Simulation summary

When Mg1 Pt2 Zn1 (space group #139) is calculated with DFT (r2SCAN), the width of the hyperbolic region is 0.00 eV and the average interband contribution to Im(ε) in the 800–2500 nm range is 14.
We ran DFT (r2SCAN) on Sc2MoInC (space group P4/mmm) and found that its width of the hyperbolic region is 0.00 eV and its average interband contribution to Im(ε) in the 800–2500 nm range is 25.